Computed values

Crystal, Functional, Remark, Work of interfacial separation per unit area [J/m^2], Adhesion work (no more than twice the surface energy of the metal) [J/m^2], θc [°]
interface between Ag(001) and YF3(001) (β-YF3 structure), r²SCAN+rVV10, this method failed a lab check: a work of adhesion's change between two substrates, 0.560, 0.562, 124